Computed values

[DFT (r2SCAN)] orthorhombic FeSeS (space group Pmn2₁, #31): me* (DOS) = 3.4 mₑ, effective density of states for electrons at T = 300 K = 1.6e+20 per cm³, energy difference between the first and second conduction bands = 0.00 eV, mh* = 1.0 mₑ, mdh* = 1.6 mₑ, effective density of states for holes at T = 300 K = 5e+19 per cm³